| formula | symmetry | case | method | volume [Å^3/atom] |
|---|---|---|---|---|
| HfZr2NiSi4 | Pm | -0.75% biaxial strain in the (010) plane | MACE-MPA-0 (machine-learned potential) | 16.2 |